Calculated properties

Calculations on Mg2YIn3(100) (No. 65) (4.5 Å slab) with MS0 yield a WF of 3.60 eV.
With GGA-PBEsol, we obtain for the (101) surface of CoNi5 (P4/mmm) (7.1 Å film) a density of states within about 0.2 eV of the Fermi energy of 1.527 states/eV per atom, a spin polarization P close to the Fermi level of -79.66 % and a largest atomic spin magnetic moment of 1.849 Bohr magnetons.
With GGA-PBEsol, we obtain for Ta_Sc in ScPdNiGa (No. 216) (substituted fraction x = 1/8) a density of states within about 0.4 eV of the Fermi energy of 0.595 states/eV per atom.
Calculations on manganese diboride (No. 191) with r²SCAN (remark: not the ground state) yield a density of states within about 0.4 eV of the Fermi energy of 0.405 states/eV per atom, a spin polarization P close to the Fermi level of 42.46 % and a largest atomic spin magnetic moment of 2.892 Bohr magnetons. As measured, it has an ordered moment of 2.6 μB (for Mn, 77 K).
Calculations on W_Ti in ZrTi4 (No. 12) (substituted fraction x = 1/24) with HSE06 yield a density of states within about 0.4 eV of the Fermi energy of 1.010 states/eV per atom.
With rMS-RPBEl, we obtain for a neutral Se interstitial in Mg3Cd3S2Se4 (P3m1) (36-atom cell) a calculated widest band gap in the vicinity of the Fermi level of 1.525 eV and a calculated HOMO-LUMO energy gap ΔEHL of 1.525 eV.
With PBEsol+D3(BJ), we obtain for N_O (site 1 of 4) in CdZn6O7 (No. 5) (N doping level: 7.14%) a total magnetic moment per cell of 1 Bohr magnetons and a largest atomic spin magnetic moment of 0.513 Bohr magnetons.
Calculations on Na_Ca in PbFCl-type calcium hydride chloride (No. 129) (substituted fraction x = 1/8) with HSE06 yield a calculated widest band gap in the vicinity of the Fermi level of 4.224 eV and a calculated HOMO-LUMO energy gap ΔEHL of 0.000 eV.
Calculations on Pb substituting for Ga (site 2 of 2) in In3Ga2P4As (Cm) (1 in 6) with LDA (remark: doubtful: it includes the strain energy of another functional's geometry) yield a substitutional energy of 1.59 eV.
Calculations on Be2CdSe3(010) (No. 43) (17.4 Å slab) with HSE06 yield an average nearest-neighbor distance of 2.273 Å, a separation of the film's two opposite outermost atomic planes of 15.73 Å and a shortest nearest-neighbor distance of 2.132 Å.
Calculations on La3RuIn(10-10) (No. 194) (19.5 Å slab) with GGA-PBEsol yield a WF of 3.01 eV.
Calculations on CaAlSi(110) (No. 109) (13.4 Å slab) with GGA-PBEsol yield a density of states within about 0.2 eV of the Fermi energy of 0.386 states/eV per atom.